DFT results

Within HSE06, an interstitial Ti atom in zircon-type ZrSiO4 is found to have a distance from the Ti atom to its nearest neighbour, O (charge -2) of 2.03 Å.